Simulation summary

Within r2SCAN+rVV10, a C atom (in a molecule with no bond to the surface; bonded to 2 C and 2 Co) of intact adsorbed dicobalt hexacarbonyl tert-butylacetylene on a-SiO2 (4.1 OH/nm²) (adsorption density 0.69 nm⁻²) (remark: one small patch, and a learned potential made the glass; the surface is metastable, as it has a lower form) is found to have a minimum bond distance r_min(C–C) of 1.35 Å, a longest C–C bond length of 1.50 Å, a shortest C-Co bond distance of 1.95 Å, a distance from C to its farthest bonded Co neighbor of 1.97 Å and a vertical position with respect to the top non-H surface atom prior to adsorption of 0.5 Å.